rock-salt magnesium oxide, Ti–Na defect pair (Ti(Mg)–Na(Mg)), charge-state-specific ground-state geometry | DD-r2SCAN (remark: not checked against measurements) | minimum eigenvalue of the elastic dipole tensor P(q = +1), electron chemical potential at the VBM (positive for a defect that expands the host): 4.5 eV | intermediate principal value of the elastic dipole tensor (positive = expansive) for charge state +1, Fermi level at the VBM: 6.5 eV | largest eigenvalue of the defect force-dipole tensor at charge +1, with the Fermi level at the valence band edge (positive when the defect expands the lattice): 6.7 eV
β-gallium oxide, Li–Hf defect pair (Li(Ga)–Hf(Ga)), charge-state-specific ground-state geometry | HSE06 (remark: not checked against measurements) | minimum eigenvalue of the elastic dipole tensor P(q = -1), electron chemical potential at the VBM (positive for a defect that expands the host): 11.2 eV | intermediate principal value of the elastic dipole tensor (positive = expansive) for charge state -1, Fermi level at the VBM: 11.5 eV | largest eigenvalue of the defect force-dipole tensor at charge -1, with the Fermi level at the valence band edge (positive when the defect expands the lattice): 13.4 eV
cubic gallium arsenide, Sn–Cu defect pair (Sn(Ga)–Cu(Ga)), charge-state-specific ground-state geometry | DD-r2SCAN | P_min (q = 0), lowest principal value of the elastic dipole tensor Pij (P > 0 for expansion): -1.2 eV | intermediate principal elastic dipole component, charge 0 (sign convention: positive = expansive): 4.6 eV | largest principal value of the elastic dipole tensor in charge state 0 (positive for lattice expansion): 5.0 eV
o-hafnium oxide (Pca2_1), Ti–Si defect pair (Ti(Hf)–Si(Hf)), charge-state-specific ground-state geometry | HSE06 (remark: not checked against measurements) | P_min (q = 0), lowest principal value of the elastic dipole tensor Pij (P > 0 for expansion): -18.9 eV | intermediate principal elastic dipole component, charge 0 (sign convention: positive = expansive): -12.7 eV | largest principal value of the elastic dipole tensor in charge state 0 (positive for lattice expansion): 8.6 eV
wurtzite zinc oxide, Zn-site Os (Os(Zn)), charge-state-specific ground-state geometry | r2SCAN (remark: not checked against measurements) | minimum eigenvalue of the elastic dipole tensor P(q = +2), electron chemical potential at the VBM (positive for a defect that expands the host): 8.0 eV | intermediate principal value of the elastic dipole tensor (positive = expansive) for charge state +2, Fermi level at the VBM: 12.8 eV | largest eigenvalue of the defect force-dipole tensor at charge +2, with the Fermi level at the valence band edge (positive when the defect expands the lattice): 12.8 eV
zinc-blende AlAs (F-43m), Te on As's site next to a vacancy of As, in its lowest form at each charge | r2SCAN (remark: the pair may not be bound; not checked against measurements) | minimum eigenvalue of the elastic dipole tensor P(q = +2), electron chemical potential at the VBM (positive for a defect that expands the host): -3.2 eV | intermediate principal value of the elastic dipole tensor (positive = expansive) for charge state +2, Fermi level at the VBM: 3.7 eV | largest eigenvalue of the defect force-dipole tensor at charge +2, with the Fermi level at the valence band edge (positive when the defect expands the lattice): 4.7 eV
rutile GeO2 (P42/mnm), Ga on Ge's site next to Si on Ge's site, in its lowest form at each charge | HSE06 (remark: not checked against measurements) | minimum eigenvalue of the elastic dipole tensor P(q = -1), electron chemical potential at the VBM (positive for a defect that expands the host): -4.5 eV | intermediate principal value of the elastic dipole tensor (positive = expansive) for charge state -1, Fermi level at the VBM: -3.8 eV | largest eigenvalue of the defect force-dipole tensor at charge -1, with the Fermi level at the valence band edge (positive when the defect expands the lattice): 0.1 eV
wurtzite AlN (P63mc), Si on Al's site next to Y on Al's site, in its lowest form at each charge | r2SCAN (remark: not checked against measurements) | minimum eigenvalue of the elastic dipole tensor P(q = -1), electron chemical potential at the VBM (positive for a defect that expands the host): 11.8 eV | intermediate principal value of the elastic dipole tensor (positive = expansive) for charge state -1, Fermi level at the VBM: 18.7 eV | largest eigenvalue of the defect force-dipole tensor at charge -1, with the Fermi level at the valence band edge (positive when the defect expands the lattice): 26.6 eV